Computed values

r2SCAN meta-GGA run on N-doped amorphous In-Ga-O (one N_O, In:Ga = 2:1), O site initially coordinated by four In (2.08, 2.14, 2.15, 2.40 Å), Fermi level at the CBM, chemical potentials from ½N2 and ½O2 (remark: a learned potential made the glass; not checked against measurements, and a related check on crystals missed; a single hole may be bound too weakly; one site in one model) finished: defect formation energy, q = 0 = 4.78 eV
r2SCAN+rVV10//rev-vdW-DF2 run on Ru(PF3)2* on Ru(0001) (remark: the same calculation in rev-vdW-DF2 missed its lab check) finished: reaction energy to form it from solid ruthenium and gaseous HF, PH3 and H2 = -5.29 eV